First-principles data

Calculations on the reaction O(g) → O(surface) on diamond(100)-(2×1), with one H on each dimer atom, after adsorbing 1.0 O per nm² (1.01 nm² surface cell) with HSE06//r2SCAN+rVV10 (remark: r2SCAN+rVV10 missed its lab check on metals; a rebuilt layer, which a real surface needn't reach) yield a cumulative average reaction energy up to this coverage, starting from zero of -4.29 eV.
Calculations on the reaction H(surface) + HCl(g) → Cl(surface) + H2(g) on Ge(110):H, one H on each top Ge atom, after substituting Cl for 8.8 H per nm² (1.36 nm² surface cell) with HSE06//r2SCAN+rVV10 (remark: r2SCAN+rVV10 missed its lab check on metals) yield a cumulative average reaction energy up to this coverage, starting from zero of -0.23 eV and a coverage-averaged reaction energy, 6.6 nm⁻² → this coverage of 0.10 eV.
Calculations on the reaction HF(g) → HF(surface, split or whole) on initially adsorbate-free hexagonal La2O3(0001) bearing 3.3 adsorbed HF per nm² (1.20 nm² surface cell) with rev-vdW-DF2//r2SCAN+rVV10 (remark: not checked against measurements; a rebuilt layer, which a real surface needn't reach) yield a cumulative average reaction energy up to this coverage, starting from zero of -2.15 eV and a coverage-averaged reaction energy, 1.7 nm⁻² → this coverage of -2.65 eV.
With RPBE//r2SCAN+rVV10, we obtain for the reaction S(g) → S(surface) on (010)-oriented NiSi (Pnma axes, b shortest) with 0.9 sulfur atoms per square nanometer adsorbed on its previously bare surface (1.13 nm² surface cell) (remark: not checked against measurements; a rebuilt layer, which a real surface needn't reach; the starting surface has a lower form) a cumulative average reaction energy up to this coverage, starting from zero of -4.27 eV.
With RPBE//r2SCAN+rVV10, we obtain for the reaction HCl(g) → HCl(surface, split or whole) on AlN(0001) with every outermost Al singly capped (NH2:NH3 = 3:1), after adsorptive uptake of 4.0 HCl nm⁻² (1.00 nm² surface cell) (remark: not checked against measurements; the polar slab has an unscreened field) a cumulative average reaction energy up to this coverage, starting from zero of -0.93 eV and a coverage-averaged reaction energy, 2.0 nm⁻² → this coverage of -0.66 eV.
Calculations on the reaction H(surface) + HI(g) → I(surface) + H2(g) on H-terminated 4H-SiC(000-1) (one H per top C) with 9.2 H per nm² replaced by I (0.98 nm² surface cell) with RPBE//r2SCAN+rVV10 (remark: r2SCAN+rVV10 missed its lab check on metals; on the hexagonally stacked one of this polytype's two terraces; this coverage is unstable against its neighbours, or a lower structure was missed) yield a cumulative average reaction energy up to this coverage, starting from zero of 2.21 eV and a coverage-averaged reaction energy, 6.1 nm⁻² → this coverage of 4.10 eV.
With HSE06//r2SCAN+rVV10, we obtain for the reaction 1/2 H2(g) → H(surface) on otherwise bare (10-10) surface of β-Si3N4 with 1.5 H adatoms per nm² (1.32 nm² surface cell) (remark: not checked against measurements) a cumulative average reaction energy up to this coverage, starting from zero of -1.65 eV.
Calculations on the reaction HCl(g) → HCl(surface, split or whole) on GaN (10-10) slab with every top Ga bonded to one NH2 and every top N to one H, plus 4.1 adsorbed HCl per nm² (0.99 nm² surface cell) with r2SCAN+rVV10 (remark: not checked against measurements) yield a cumulative average reaction energy up to this coverage, starting from zero of -1.75 eV and a coverage-averaged reaction energy, 2.0 nm⁻² → this coverage of -1.73 eV.
With RPBE//r2SCAN+rVV10, we obtain for the reaction HI(g) → I(surface) + 1/2 H2(g) on initially bare W(110), after adsorbing 4.7 I per nm² (0.85 nm² cell) (remark: r2SCAN+rVV10 missed its lab check) a cumulative average reaction energy up to this coverage, starting from zero of -1.86 eV.
Calculations on the reaction HBr(g) → Br(surface) + 1/2 H2(g) on bare GaAs(110) following bromine adsorption, 11.8 × 10¹⁴ cm⁻² Br added (1.35 nm² surface cell) with RPBE//r2SCAN+rVV10 (remark: r2SCAN+rVV10 missed its lab check on metals; a rebuilt layer, which a real surface needn't reach) yield a cumulative average reaction energy up to this coverage, starting from zero of -0.49 eV.
With rev-vdW-DF2//r2SCAN+rVV10, we obtain for the reaction HF(g) → HF(surface, split or whole) on amorphous Si2N2O surface carrying 1.7 NH2, 3.4 OH and 3.4 NH per nm², with 6.8 HF per nm² adsorbed (1.18 nm² surface cell) (remark: not checked against measurements; a rebuilt layer, which a real surface needn't reach; its edge-sharing tetrahedra may be unusually reactive; one patch of a glass that a learned potential made; the starting surface has a lower form) a cumulative average reaction energy up to this coverage, starting from zero of -1.61 eV and a coverage-averaged reaction energy, 5.1 nm⁻² → this coverage of -1.28 eV.
With RPBE//r2SCAN+rVV10, we obtain for the reaction Cl(g) → Cl(surface) on initially unpassivated gold (100) surface with chlorine adsorbed to an areal density of 17.8 atoms/nm² (1.34 nm² surface cell) (remark: r2SCAN+rVV10 missed its lab check; a lower structure may exist; a rebuilt layer, which a real surface needn't reach) a cumulative average reaction energy up to this coverage, starting from zero of -1.68 eV.
Calculations on the reaction HCl(g) → HCl(surface, split or whole) on restructured low-cristobalite SiO2(101) carrying NH2, after uptake of 2.5 HCl nm⁻² (1.63 nm² surface cell) with rev-vdW-DF2//r2SCAN+rVV10 (remark: not checked against measurements; the surface is metastable, as it has a lower form) yield a cumulative average reaction energy up to this coverage, starting from zero of -0.94 eV and a coverage-averaged reaction energy, 1.2 nm⁻² → this coverage of -1.03 eV.
With r2SCAN+rVV10, we obtain for the reaction Cl(g) → Cl(surface) on initially unpassivated rhodium (100) surface with chlorine adsorbed to an areal density of 13.9 atoms/nm² (1.15 nm² surface cell) (remark: this method missed its lab check; a rebuilt layer, which a real surface needn't reach; its electronic state is in doubt; r2SCAN+rVV10's magnetism here may be an artefact) a cumulative average reaction energy up to this coverage, starting from zero of -2.99 eV.
With RPBE//r2SCAN+rVV10, we obtain for the reaction H2O(g) → O(surface) + H2(g) on O/Si0.5Ge0.5(100)-p(2×2) (buckled dimers) at 3.3 O nm⁻², from the clean surface (1.23 nm² surface cell) (remark: r2SCAN+rVV10 missed its lab check on metals; a rebuilt layer, which a real surface needn't reach; one random arrangement of the alloy) a cumulative average reaction energy up to this coverage, starting from zero of -0.93 eV.
Calculations on the reaction O(surface) + H2S(g) → S(surface) + H2O(g) on initially bare rutile GeO2(110), after replacing 5.6 O per nm² by S (1.07 nm² surface cell) with HSE06//r2SCAN+rVV10 (remark: not checked against measurements; a rebuilt layer, which a real surface needn't reach; sensitive to the slab's thickness) yield a cumulative average reaction energy up to this coverage, starting from zero of 0.00 eV and a coverage-averaged reaction energy, 3.7 nm⁻² → this coverage of -0.18 eV.
Calculations on the reaction O(surface) + 2 HF(g) → 2 F(surface) + H2O(g) on initially bare anatase TiO2(001), after replacing 3.1 O per nm² by 2 F each (1.28 nm² cell) with RPBE//r2SCAN+rVV10 (remark: not checked against measurements; the starting surface has a lower form) yield a cumulative average reaction energy up to this coverage, starting from zero of -2.02 eV and a coverage-averaged reaction energy, 1.6 nm⁻² → this coverage of -1.33 eV.
Calculations on the reaction HBr(g) → Br(surface) + 1/2 H2(g) on Si(111) slab with Br surface coverage of 1.3 atoms per square nanometre, built from the bare (2×2) surface with adatoms and rest atoms (1.53 nm² surface cell) with rev-vdW-DF2//r2SCAN+rVV10 (remark: r2SCAN+rVV10 missed its lab check on metals) yield a cumulative average reaction energy up to this coverage, starting from zero of -1.73 eV.
With r2SCAN+rVV10, we obtain for the reaction 1/2 N2(g) → N(surface) on C54-TiSi2(001), restructured from the clean surface, after adsorbing 5.1 N per nm² (1.57 nm² surface cell) (remark: not checked against measurements; a rebuilt layer, which a real surface needn't reach) a cumulative average reaction energy up to this coverage, starting from zero of -1.69 eV and a coverage-averaged reaction energy, 3.8 nm⁻² → this coverage of -1.60 eV.
Calculations on the reaction OH(surface) + 1/2 F2(g) → F(surface) + 1/2 O2(g) + 1/2 H2(g) on hydroxylated monoclinic ZrO2(001) with a bridging OH coverage of 7.5 per nm², in which 1.9 OH per nm² have been replaced by F (1.07 nm² surface cell) with r2SCAN+rVV10 (remark: not checked against measurements) yield a cumulative average reaction energy up to this coverage, starting from zero of -0.82 eV.
Calculations on the reaction HCl(g) → HCl(surface, split or whole) on InP(110) slab with 6.1 HCl per nm² adsorbed on its originally bare surface (1.47 nm² surface cell) with RPBE//r2SCAN+rVV10 (remark: r2SCAN+rVV10 missed its lab check on metals; a rebuilt layer, which a real surface needn't reach) yield a coverage-averaged reaction energy, 4.1 nm⁻² → this coverage of -0.17 eV.
Calculations on the reaction O(surface) + Cl2(g) → 2 Cl(surface) + 1/2 O2(g) on tetragonal SrTiO3(001) (TiO2 termination), clean at the outset, after O→Cl exchange of 5.0 O per nm² with 2 Cl per O removed (1.21 nm² surface cell) with HSE06//r2SCAN+rVV10 (remark: not checked against measurements; a rebuilt layer, which a real surface needn't reach) yield a cumulative average reaction energy up to this coverage, starting from zero of -0.76 eV.
Calculations on the reaction N(surface) + 3/2 Cl2(g) → 3 Cl(surface) + 1/2 N2(g) on initially bare NbN(100), after replacing 5.2 N per nm² by 3 Cl each (0.78 nm² cell) with r2SCAN+rVV10 (remark: not checked against measurements; a rebuilt layer, which a real surface needn't reach; the slab may be too thin) yield a cumulative average reaction energy up to this coverage, starting from zero of -4.37 eV.